Simulation summary

compound & symmetry & method & spin polarization P of the electric current (P < 0 for minority spin) [%] \\
\hline
HfSb$_2$ (hafnium diantimonide) & P4/nmm & r²SCAN & 0.0 \\